According to rev-vdW-DF2, BC adsorbed at the Ni-terminated (100) face of δ-Ni2Si, with axes b < a < c has a smallest bond length between B of the adsorbate and Si of the surface of 2.00 Å, a smallest bond length between B of the adsorbate and Ni of the surface of 2.03 Å, a smallest bond length between C of the adsorbate and Si of the surface of 1.84 Å, a smallest bond length between C of the adsorbate and Ni of the surface of 1.93 Å and an internal B-C bond length of the adsorbate of 1.46 Å.
According to r²SCAN, slip by 1/2[1-10] on (111) in InP [F-43m] (in the shuffle set, with 10×10²⁰ free electrons per cm³) (remark: not checked against measurements) has an unstable stacking-fault energy, also relaxed sideways of 614 mJ/m² and a position of the unstable stacking fault as a fraction of the slip vector (normal and lateral relaxation) of 0.5.
According to r2SCAN+rVV10, the reaction Al(NMe2)* + F* + Ga(NMe2)3(g) → Al(NMe2)2* + GaF(NMe2)2(g) at a top Al atom (originally bonded to 2 O and 2 F) on amorphous Al2O3 with 7.2 F per nm² (1.11 nm² cell) (remark: not checked against measurements; a state may be metastable; one patch of a glass that a learned potential made; the surface is metastable, as it has a lower form) has a ligand-uptake reaction energy of 0.53 eV.
According to r²SCAN, interstitial H in amorphous InGaZnO4 of low density (5.53 g/cm³) (168-atom sample no. 2, Fermi level at the conduction band minimum, against ½H2) (remark: a learned potential made the glass; the activation energy is too high, to judge by measurements) has a combined formation (lowest) and long-range migration energy, E_f + Eb, in the +1 charge state of 0.25 eV.
According to scalar-relativistic r2SCAN, a two-atom system of uncharged He and Ge in free space (lowest state found, E(AB) − E(A) − E(B)) (remark: not checked against measurements) has a pair interaction energy at an interatomic distance of 0.07 Å of 7812.2 eV, a pair interaction energy at an interatomic distance of 0.1 Å of 4582.8 eV, a pair interaction energy at an interatomic distance of 0.125 Å of 3201.5 eV, a pair interaction energy at an interatomic distance of 0.15 Å of 2336.2 eV, a pair interaction energy at an interatomic distance of 0.2 Å of 1340.2 eV and a pair interaction energy at an interatomic distance of 0.25 Å of 823.9 eV.
According to RPBE//rev-vdW-DF2, BH2F* → BH2* + F* on Ru(0001) (remark: a bond is so stretched that an adsorbate may be little more than its pieces) has an activation energy (Ea) relative to the adsorbed reactant state of 1.47 eV.
According to r²SCAN, an In atom (bonded to 5 O at 2.03 to 2.18 Å) in amorphous In-Zn mixed oxide with a molar In-to-Zn ratio of 5:1 (pristine, quenched model 1) (remark: such values missed their lab check, which had only other elements; a learned potential made the glass) has an indium-115 quadrupolar coupling C_Q of -235 MHz and a quadrupolar asymmetry parameter ηQ of 0.18.
According to rev-vdW-DF2, the CHCHCCHCH adsorbate on the Co/Si-terminated CoSi2(110) facet (remark: this method missed its lab check) has a formation energy referenced to gas-phase CH4 and H2 of 4.50 eV.
According to r²SCAN, the Al-Sn pair (Al_Si–Sn_Si) in diamond cubic Si [Fd-3m] (global-minimum configuration found for each charge state) has an algebraically smallest eigenvalue of Pij, the elastic dipole tensor, in the 0 charge state (positive if the crystal expands) of 4.7 eV, a second-largest principal component of the elastic dipole tensor for charge state 0 (positive if the defect expands the lattice) of 12.8 eV and a largest principal value of the elastic dipole tensor in charge state 0 (positive for lattice expansion) of 12.8 eV.
At the r²SCAN level, polar orthorhombic (Pca21) HfO2 with Te on 3.12% of the cation sites (cell relaxed to zero stress, single Hf31TeO64 SQS, lowest-energy polarization inversion path found with no imposed uniformity, 32 f.u.) (remark: not checked against measurements) shows a polarization reversal barrier of 68.7 meV per formula unit.
According to ωB97X-D3(BJ), the transition state of the gas-phase protolysis PtCl2(CO)2 + CH3CH(CH3)OH → Pt(CH3CH(CH3)O)Cl(CO)2 + HCl (singlet path, step 1 of 2) has a separation of the hydrogen and chlorine atoms between which the reaction forms a bond of 2.03 Å and a MBO of the H–Cl bond that forms in the reaction of 0.17.
According to RPBE//rev-vdW-DF2, dissociation of adsorbed CH2CHNCH2 into CH2CNCH2* and H* on Si-terminated NiSi2(111) has an activation energy (Ea) relative to the adsorbed reactant state of 1.41 eV and an apparent activation energy relative to the gas-phase reactant of 0.38 eV.
According to r2SCAN ΔSCF on r2SCAN+rVV10 geometries, a P atom (in Cl2P; bonded to 2 Cl, and to 2 Si of the surface) of reacted PCl3 (split into Cl2P (on Ni and Si) and Cl (on Si)) on pristine NiSi(010) in the Pnma setting with b as the smallest lattice parameter (0.89 nm⁻² coverage) (remark: its lab check passed, but had no case like this; the thin slab distorts; the surface is metastable, as it has a lower form; other products may be lower) has a P 2p3/2 core-level binding energy relative to EF (calibrated against one experimental peak) of 131.20 eV.
According to r2SCAN+rVV10, the reaction H2O(g) → O(surface) + H2(g) on Cu(100) + 1.0 O/nm² (adsorbed on the bare surface) (1.01 nm² surface cell) (remark: this method missed its lab check) has an integral reaction energy at this coverage, averaged from zero coverage of 0.17 eV.
At the a collision-limit estimate on ωB97M-V//PBE0-D3(BJ) level, the gas-phase reaction GaMe(OH)2 → GaMe(OH) + OH (remark: not checked against measurements) shows a common logarithm of an upper bound on the high-pressure-limit rate constant in s⁻¹ at 200 °C of -29.6, a common logarithm of an upper bound on the high-pressure-limit rate constant in s⁻¹ at 300 °C of -21.3 and a common logarithm of an upper bound on the high-pressure-limit rate constant in s⁻¹ at 400 °C of -15.4.
At the B2GP-PLYP-D3(BJ)//ωB97X-D3(BJ) level, SiCl(CO)⁻ formation by electron attachment to gas-phase SiCl2(CO) with loss of a neutral chlorine atom (remark: not checked against measurements) shows a 0 K thermochemical threshold energy of 2.14 eV.
According to r2SCAN+rVV10, a C atom (in C4F5; bonded to 2 C, and to Ti of the surface) of reacted hexafluorobutadiene (split into C4F5 (on Ti) and F (on Ti)) on bare TiN(100) (coverage 0.86 per nm²) (remark: other products may be lower) has a lower end of the C–C bond-length range of 1.32 Å, an upper end of the C–C bond-length range of 1.43 Å, a length of the C-Ti bond to the substrate of 2.20 Å and a vertical position with respect to the top non-H surface atom prior to adsorption of 2.2 Å.
According to HSE, missing O atom with 2 H atoms added, near the boundary of amorphous Al2O3 on amorphous InGaZnO4 (z = 6.6 Å into amorphous InGaZnO4, with z = 0 at interface 2) (remark: one site in one model; one charge is only metastable; the glass itself may hold the carrier; the passivant doesn't stay bonded at the defect; a nearby site is lower; a lower state of another sort isn't counted; includes a wider rearrangement of the stack; an unsure charge correction; this method missed its lab check) has an ε(+4/+3) − E_VBM, a-InGaZnO4 of 3.41 eV.
According to ωB97M-V//ωB97X-D3(BJ), gaseous BH(CO) (name: carbonylhydridoboron) (remark: not checked against measurements) has an IE_v of 9.45 eV, an adiabatic IP of 9.21 eV, an EA_v of 0.93 eV, an adiabatic EA of 1.06 eV and a vertical detachment energy (VDE) of the anion of 1.13 eV.
At the transition-state theory on HSE06-D3(BJ)//r2SCAN+rVV10 level, the reaction O-H* + Ru(EtCp)2 → O-Ru(EtCp)* + EtCpH (Ru(EtCp)2 = bis(ethylcyclopentadienyl)ruthenium) at a full inhibitor layer of (dimethylamino)trimethylsilane (bound by SiMe3(NMe2) + H* → SiC3H9* + C2H7N; 3.0 per nm²), less one molecule per cell, on hydroxylated monoclinic ZrO2(-111), with 4.5 bridging OH per nm² (1.33 nm² cell, gas at 10 Pa) (remark: not checked against measurements; with estimated vibrations) shows a log10 of the net rate per site in s⁻¹ at 150 °C, for this reaction in the absence of competing ones of -27.3, a log10 of the net rate per site in s⁻¹ at 250 °C, for this reaction in the absence of competing ones of -22.5 and a log10 of the net rate per site in s⁻¹ at 350 °C, for this reaction in the absence of competing ones of -19.1.
According to HSE, Hf-site Al (Al_Hf) in monoclinic HfO2 (q = +1, S = 1, approximate C1 symmetry) (remark: a lower, rearranged state exists) has a total spin population on the Al atoms of -0.01 electrons, a total spin population on the Hf atoms of -0.06 electrons and a total spin population on the O atoms of 2.07 electrons.
According to r²SCAN, interstitial hydrogen in amorphous indium gallium zinc oxide (In:Ga:Zn = 2:2:1) (H in a hydroxyl, charge state q = -1, hydroxyl O attached to Ga at 1.90 Å and to In at 2.26 Å, next O 2.01 Å from this H) (remark: a learned potential made the glass; this method's wavenumbers just missed their lab check) has an O-H stretching mode frequency (harmonic) of 3569 cm^-1, an O–H distance of 0.975 Å and a Bader net charge on hydrogen of 0.59 e.
According to PBE0-D3(BJ)//ωB97X-D3(BJ), the gas-phase dissociative electron attachment e⁻ + SbMe2(NCO) → SbMe(NCO) + CH3⁻ (remark: not checked against measurements) has a 0 K thermochemical threshold energy of 2.55 eV.
According to PBE0-D3(BJ), the gas-phase reaction Sn(dmamp)2 + HF → SnF(dmamp) + Hdmamp (dmamp: 1-dimethylamino-2-methyl-2-propoxo) (remark: not checked against measurements; the saddle lies below the separated products; the reactants first form a complex; the barrier from the reactants' complex may be much higher) has a single-step enthalpy of the transition state relative to separated reactants at 298 K of -33.3 kJ mol⁻¹ and a S(TS) − ΣS(separated reactants) at 298 K and 1 bar, one step of -149 J/(mol K).
According to DD-r2SCAN, the Si-vacancy pair (Si_Y–V_O) in cubic Y2O3 (global-minimum configuration found for each charge state) (remark: not checked against measurements) has a minimum eigenvalue of the elastic dipole tensor P(q = +1), electron chemical potential at the VBM (positive for a defect that expands the host) of -12.2 eV, an intermediate principal value of the elastic dipole tensor (positive = expansive) for charge state +1, Fermi level at the VBM of -8.2 eV and an elastic dipole tensor, max. principal value (q = +1, EF at VBM, > 0 for expansion) of -6.6 eV.
At the rev-vdW-DF2//r2SCAN+rVV10 level, the reaction RuCp2 → Ru(C5H5)* + C5H5* (RuCp2 = bis(cyclopentadienyl)ruthenium) on amorphous WO3 with 4.1 OH/nm² (model of the native oxide on W) (1.46 nm² supercell) (remark: not checked against measurements; one patch of a glass that a learned potential made) shows a ΔE, separated reactants → adsorbed products of 1.90 eV.
According to RPBE-D3//r2SCAN+rVV10, atomic F adsorbed on fluorinated bixbyite In2O3(111), with 10.1 F per nm² (adsorbate density 0.56 nm^-2) (remark: not checked against measurements; the gap nearly closes, so it's sensitive to the cell and method; one of several forms of this termination; a bond of the surface opens) has an adsorption energy (negative if bound) of -1.72 eV and an E_ads (vs. ½ F2) of -0.74 eV.
According to RPBE, Zn on Au's site in Au [Fm-3m] (remark: the same calculation in PBEsol missed its lab check) has a relaxation volume ΔV_rel of -3.0 Å³, a dE_f/dε for biaxial strain in the (111) plane, tension positive of 13 meV/% and a strain derivative of the defect formation energy under uniaxial tension along [100] of 2 meV/%.
At the r²SCAN level, an O atom (bonded to 1 In and 2 Ga; 2.66 Å from the defect) at an O vacancy holding two H (charge 0; as two H on metals; the missing O was bonded to 2 In, 1 Ga and 1 Zn; nearest metals In at 1.8 Å, Ga at 2.1 Å, Zn at 2.4 Å, In at 2.4 Å and In at 3.4 Å) in amorphous InGaZnO_x (In/Ga/Zn molar ratio 2/3/1) (remark: such values missed their lab check; a learned potential made the glass) shows a C_Q(¹⁷O) of 5.69 MHz and a quadrupolar asymmetry parameter ηQ of 0.33.
At the LDA level, wurtzite AlN alloyed with Sc at 8.33% of the cation sites ((0001) film, εxx = εyy = 0%, single SQS cell (Al44Sc4N48)) (remark: not checked against measurements) shows a longitudinal sound velocity v33^D of 10.26 km s⁻¹.
At the PBE0-D3(BJ) level, the gas-phase reaction InF3(PMe3) → InF3 + PMe3 shows a d(In-P) to the leaving ligand in the reactant of 2.586 Å, a total Wiberg-Mayer bond order to the leaving ligand of 0.61, a relaxed force constant (1/compliance constant) of the scissile bond of 99 N/m, a net Bader charge on the leaving group in the reactant of 0.34 e and a vertical bond dissociation energy, electronic energy only of 213 kJ mol⁻¹.
According to scalar-relativistic r2SCAN, a two-atom system of uncharged He and V in free space (lowest-lying state found, classical elastic scattering, repulsive part of the interaction, He initially at rest, vs. V lab kinetic energy) (remark: not checked against measurements) has a nuclear contribution to the stopping cross section at 1373 eV of 229 eV Å², a nuclear contribution to the stopping cross section at 4118 eV of 319 eV Å², a nuclear contribution to the stopping cross section at 13727 eV of 404 eV Å² and a nuclear contribution to the stopping cross section at 41181 eV of 389 eV Å².